{"compound": "Mg cluster with 4 atoms on W(110)", "system": "no reaction with the surface", "method": "PBEsol", "remark": "the same calculation in r2SCAN+rVV10 missed its lab check", "energy of the heaped or upright form less the flat-lying form [eV]": 1.60}